When cyclo[C(C(CH₂)(CH₃))CHCHC(CH₃)CHCH]* → cyclo[C(C(CH)(CH₃))CHCHC(CH₃)CHCH]* + H* on Ru(0001) is calculated with rev-vdW-DF2 (remark: not checked against measurements), the reaction energy (each species adsorbed separately) is -0.21 eV.